DD-PBE0 on HSE06 geometries gives Ti on Mg's site next to a vacancy of Mg in MgO (Fm-3m) (charge +2, spin 1, about C2v symmetry, nucleus: Mg with 6 O at 2.00 to 2.24 Å, 2.24 Å from the atom with the most spin, mean of 2 alike) (remark: HSE06, which gave the structure, may spread the hole too far) a CQ(²⁵Mg) of 6.51 MHz and a Voronoi spin population of the atom of 0.009 electrons.